DFT results

[r²SCAN] β-brass (CuZn) (space group Pm-3m): wavelength of the reflectance dip = 490 nm, reflectivity at the dip = 14 %